zircon-type ZrSiO4, point defect Cl_i, with the pure elements as reservoirs by rev-vdW-DF2 with HSE06 band edges (remark: a lower state may be missing; not checked against measurements) -> defect formation energy E^f for a mid-gap Fermi level 4.78 eV, energetically most favorable charge state, Fermi level halfway between VBM and CBM -1 e
bare monoclinic HfO2(001), surface Hf atom (bonded to 4 O, and to F of the adsorbate; 0.6 Å below the adsorbate-free surface's top heavy atom) beside reacted MoF6 (split into F4Mo (on Hf and O) and 2 × F (on Hf)), coverage 0.95 per nm² by HSE06 ΔSCF on r2SCAN+rVV10 geometries (remark: its lab check passed, but had no case like this; the surface is metastable, as it has a lower form; other products may be lower; less sure for a transition metal in a compound) -> Hf 4f7/2 CLS relative to the substrate component 0.12 eV
amorphous indium gallium oxide with an atomic In:Ga ratio of 1:1, O atom (bonded to 3 In; 2.88 Å from the defect) at an O vacancy holding one H (charge -1; as H on metal; the missing O was bonded to 2 In and 2 Ga; nearest metals Ga at 2.3 Å, In at 2.3 Å, Ga at 2.5 Å, In at 2.7 Å and Ga at 2.8 Å) by r2SCAN meta-GGA (remark: such values missed their lab check; a learned potential made the glass; it may ionize in a larger cell; metals trap two of the electrons, and in HSE06 such forms are almost never as stable as charge +1) -> ¹⁷O quadrupolar coupling constant C_Q 4.85 MHz, EFG asymmetry parameter η 0.22
rearranged form of amorphous Al2O3 with F, one impact of a neutral 25 eV Ar atom, incident along the normal, on a line that passes 1.32 Å from F 0.7 Å above the top and 1.45 Å from Al 0.5 Å below the top, slab at 0 K, at the moment of the greatest force on the projectile by r2SCAN meta-GGA (remark: not checked against measurements; one trajectory, not a mean; a learned potential made the glass) -> potential energy with respect to the substrate at rest and the projectile at infinite separation 7.97 eV
CH3O on acac-precovered Ir(111) (1.9 acac/nm²), 1.61 nm² cell, acac: acetylacetonate by rev-vdW-DF2 -> shortest interfacial O–Ir bond, adsorbate O to surface Ir 2.00 Å, adsorbate C–H bond length 1.11 Å, adsorbate C–O bond length 1.40 Å
tetragonal (P42/nmc) HfO2 with Y on 12.5% of the cation sites and compensating vacancies on 3.12% of the O sites, with the dopants clustered on neighbouring sites, stress-free, Hf28Y4O62 cell by r2SCAN+rVV10 (remark: this method missed its lab check) -> energy relative to the polar orthorhombic Pca2_1 phase -3.3 meV per formula unit
H-terminated Si(111) (one H per surface Si) after addition of 1.7 HF per nm², recoil ejection of H from the surface, kick along the outward normal to the H atom, which has 1 H-Si bond to the surface and is outermost, 1.15 nm² cell at 0 K, one trajectory after a recoil of 4.474 eV by r2SCAN molecular dynamics -> restoring force F acting on the recoiling H atom at 1.88 fs 2.29 eV/Å, restoring force F acting on the recoiling H atom at 4.05 fs 2.80 eV/Å, restoring force F acting on the recoiling H atom at 6.83 fs 1.79 eV/Å, restoring force F acting on the recoiling H atom at 10.54 fs 0.80 eV/Å, restoring force F acting on the recoiling H atom at 16 fs 0.33 eV/Å
gas-phase oxidative addition of HF to W(CO)5 to form WHF(CO)5 by PW6B95-D3(BJ)//ωB97X-D3(BJ) (remark: the same calculation in ωB97M-V missed its lab check on activation energies) -> H(TS) − H(separated reactants) at 298 K on the singlet (S = 0) surface 61.6 kJ/mol
monoclinic zirconium(IV) oxide, point defect Mo_Zr, in its lowest form at each charge by DD-r2SCAN (remark: the supercell may bias an open shell's anisotropy; not checked against measurements) -> gradient of formation energy against tensile biaxial strain, (001) plane, charge +1, p-type limit (E_F at VBM) 136 meV/%, first derivative of the defect formation energy with respect to tensile strain, [100] uniaxial stress, q = +1, Fermi level pinned at the top of the valence band 69 meV/%
the aqueous cleavage of the Zr-O bond of Zr(OH)3-OZr(OH)3 (a cluster model of ZrO2) by acid hydrolysis with H3O⁺, 4 further explicit waters, etchant at 1 mol/L, hydrolysis by ωB97M-V/SMD//B3LYP-D4 (remark: this method missed its lab check; includes the metal's uptake of water; the metal may hold too few waters; forms with a further bridge, which can be much lower, were left out) -> complexation free energy at 25 °C (reactant complex minus separated reactants) -129.2 kJ/mol, transition-state Gibbs energy with respect to the separated reactants (Zr–O scission, 25 °C) -74.1 kJ/mol, Gibbs energy ΔG of the post-reactive complex relative to the reactants at infinite separation (25 °C) -111.0 kJ/mol
RuHCl3 adsorbed on Al/Ru-terminated RuAl(110) by rev-vdW-DF2 (remark: this method missed its lab check) -> formation energy with Ru(s), HCl(g) and H2(g) as reference states -3.06 eV
A-type lanthanum sesquioxide, (Hf_La + O_i) complex, charge 0, spin 1/2, about Cs symmetry by HSE06 hybrid DFT (remark: this charge is never the stable one) -> total spin population on the Hf atoms 0.00 electrons, total spin population on the La atoms -0.01 electrons, total spin population on the O atoms 1.01 electrons
beryllium and titanium co-doped zinc blende AlN, 12.5 at.% Be and 12.5 at.% Ti on the cation sublattice, stress-free, one quasi-random Al36Be6Ti6N48 cell by DFT-LDA (remark: not checked against measurements) -> energy relative to the wurtzite phase 30.0 meV per formula unit
cubic Y2O3 (Ia-3), Ge on Y's site next to interstitial O, charge +1, on the Y site with 6 O at 2.25 to 2.33 Å, atom: O with 1 O at 1.48 Å, 1 Ge at 1.92 Å and 2 Y at 2.48 to 2.69 Å, part of the defect by PBEsol ΔSCF on r2SCAN geometries (remark: such values missed their lab check) -> O 1s binding energy shift with respect to the pristine bulk 3.27 eV
Al(N(CH3)2) adsorbed on Al-terminated NiAl(100) by r2SCAN+rVV10//rev-vdW-DF2 (remark: the same calculation in rev-vdW-DF2 missed its lab check) -> ΔE_form (ref. Al(s), CH4(g), NH3(g), H2(g)) 0.48 eV
Si vacancy holding 2 added H near the interface of SiO2 on Si0.75Ge0.25(001) with the in-plane lattice of Si, 3.5 Å into the Si0.75Ge0.25 from interface 1 by HISS (remark: one site in one model; shallow levels aren't counted) -> stable charge state at the VBM of Si0.75Ge0.25 0.00 e, most stable defect charge when the Fermi energy is at the bottom of the Si0.75Ge0.25 conduction band -1 e
DD process e⁻ + Co(CO)2(NO)(THF) → Co(CO)2(NO)⁻ + THF⁺ + e⁻ in the gas phase, thf: tetrahydrofuran by r2SCAN-D4//ωB97X-D3(BJ) (remark: not checked against measurements) -> reaction threshold energy from thermochemistry at 0 K 7.73 eV
molybdenum monocarbide (MoC) (P-6m2), gold impurity atoms dissolved, rich limits set by the pure elements or spontaneous vacancies, ignoring other compounds by r2SCAN meta-GGA (remark: this method missed its lab check) -> Mo-rich equilibrium activation enthalpy of diffusion via V_Mo, with its most stable site as the zero of energy 8.48 eV, equilibrium activation energy Q for diffusion via Mo vacancies in the C-rich limit, measured from its lowest-energy site 8.05 eV
hydroxylated (111) surface of MgO bearing 13.1 bridging OH groups per nm², following replacement of 9.8 of these groups per nm² with bromine, reaction OH(surface) + 1/2 Br2(g) → Br(surface) + 1/2 O2(g) + 1/2 H2(g), 0.92 nm² cell by r2SCAN+rVV10 (remark: not checked against measurements; a rebuilt layer, which a real surface needn't reach) -> integral reaction energy at this coverage, averaged from zero coverage 2.35 eV
titanium (Ti) (P63/mmc), freestanding 0.46 nm (0001) film, 2 atomic layers, 300 K, current along [1-100] by RPBE on rescaled r2SCAN geometries (remark: not checked against measurements) -> conductance per unit width in the ballistic limit (Fermi energy shifted by -0.2 eV) 4.60 G₀/nm, conductance per unit width in the ballistic limit (Fermi energy shifted by -0.1 eV) 4.24 G₀/nm, conductance per unit width in the ballistic limit (Fermi energy shifted by +0.1 eV) 3.48 G₀/nm, conductance per unit width in the ballistic limit (Fermi energy shifted by +0.2 eV) 4.91 G₀/nm
one Mg atom on free-standing monolayer 1H-MoSe2 with a vacancy of one Mo and three of its Se neighbours (cut from the upper face) by rev-vdW-DF2 on r2SCAN+rVV10 geometries (remark: not checked against measurements; leaving the opening costs more) -> through-layer migration barrier for an atom landing on the upper face, relative to its landing site 0.33 eV, E_b(bottom→top) through the sheet, referenced to the landing site 0.03 eV
threefold-coordinated Ga atom with one dangling bond and three N neighbours, near the interface between SiO2 and the polar faces of Al0.25Ga0.75N, 0.6 Å into the Al0.25Ga0.75N from interface 1, the metal face, (0001), of Al0.25Ga0.75N against SiO2, total charge 0, reaction: among the atoms of Ga• + H2S, a step that breaks Ga-O and S-H and forms Al-S, Ga-O and O-H by HISS (remark: one path at one site in one model; a more direct path may be much lower; more than one step, with one saddle converged; not checked against measurements) -> E_a,fwd 1.42 eV, E_TS − E_FS 1.50 eV
amorphous indium zinc oxide with an atomic In:Zn ratio of 1:1, Zn atom (bonded to 4 O at 1.92 to 2.09 Å), defect-free, quenched sample 7 by LAK on r2SCAN geometries (remark: such values missed their lab check; a learned potential made the glass; the sign means little, as η is near 1) -> ⁶⁷Zn quadrupolar coupling constant C_Q -22.6 MHz
amorphous mixed oxide of indium, gallium and zinc in the atomic proportions 2:1:2, Zn atom (neighbours O at 1.92, 1.96 and 1.97 Å; H at 1.87 Å; nearest metal In at 2.96 Å; 1.87 Å from the defect) at an O vacancy holding one H (charge +1; as H on metal; the missing O was bonded to 2 In and 1 Zn; nearest metals In at 2.0 Å, Zn at 2.1 Å, In at 2.1 Å, Zn at 2.9 Å and Ga at 3.6 Å) by LAK ΔSCF on r2SCAN geometries (remark: not checked against measurements; a learned potential made the glass; without the cell's charged background, about 0.2 eV higher per unit of positive charge) -> ΔBE(Zn 2p) relative to the Zn mean in the defect-free film 0.68 eV
monolayer In2SSe2 in the α-In2Se3 structure with atomic sequence Se–In–S–In–Se from bottom to top, relaxed from a polar start, fourfold metal below and sixfold above by HSE06 on r2SCAN+rVV10 geometries (remark: not checked against measurements) -> calculated E_gap 1.64 eV
exchange reaction SiHCl2CH3(g) + Al(CH3)3(g) → SiHCl(CH3)2(g) + Al(CH3)2Cl(g) by ωB97X-D3(BJ) -> Δ‡S at 298 K and 1 bar (singlet PES, referenced to separated reactants) -194.7 J/(mol K), ZPVE term in the enthalpy barrier for the singlet channel with respect to infinitely separated reactants 8.9 kJ/mol
c-boron nitride, point defect B_i, charge 0, C2v symmetry by r2SCAN meta-GGA -> length of the defect's B-N bond 1.274 Å, total spin magnetic moment 1 Bohr magnetons
amorphous In-Ga-Zn oxide (In:Ga:Zn = 2:3:1), O atom (bonded to 2 In and 1 Ga; 3.44 Å from the defect) at an O vacancy (charge 0; the missing O was bonded to 2 In and 2 Ga; nearest metals Ga at 1.6 Å, In at 2.0 Å, In at 2.2 Å, Ga at 2.2 Å and Zn at 3.5 Å) by HSE06 on r2SCAN geometries (remark: such values missed their lab check; a learned potential made the glass) -> ¹⁷O quadrupolar coupling constant C_Q 6.40 MHz
single Br atom interacting with a perfect free-standing monolayer of 1H-MoS2, where it lands by HSE06-D3(BJ) on r2SCAN+rVV10 geometries -> total magnetic moment 1 Bohr magnetons, calculated Γ–Γ electronic gap with 81 membrane atoms per supercell 1.42 eV
amorphous In-Ga-Zn oxide (In:Ga:Zn = 5:1:6), O atom (bonded to 2 In and 2 Zn; 3.05 Å from the defect) at interstitial H (charge -1; as a hydroxyl; nearest metals In at 2.6 Å, In at 2.6 Å, In at 2.6 Å, Ga at 2.7 Å and Zn at 2.9 Å) by HSE06 on r2SCAN geometries (remark: such values missed their lab check; a learned potential made the glass; it may ionize in a larger cell; metals trap two of the electrons, and in HSE06 such forms are almost never as stable as charge +1; includes a lasting rearrangement of the glass) -> ¹⁷O quadrupolar coupling constant C_Q 2.93 MHz
amorphous indium zinc oxide with an atomic In:Zn ratio of 5:1, In atom (bonded to 5 O; 2.44 Å from the defect) at an O vacancy (charge 0; the missing O was bonded to 4 In; nearest metals In at 1.9 Å, In at 1.9 Å, In at 2.3 Å, In at 2.4 Å and In at 3.8 Å) by HSE06 on r2SCAN geometries (remark: such values missed their lab check, which had only other elements; a learned potential made the glass; it may ionize in a larger cell; the sign means little, as η is near 1) -> ¹¹⁵In NQCC (C_Q) 344 MHz
CH3C(CH)NC(CH2)NC(CH2)CH3 adsorbed on Al/Cu-terminated η2-CuAl(001) (axes b < c < a) by optB88-vdW//rev-vdW-DF2 (remark: the same calculation in rev-vdW-DF2 missed its lab check) -> formation energy w.r.t. CH4(g) + NH3(g) + H2(g) 6.79 eV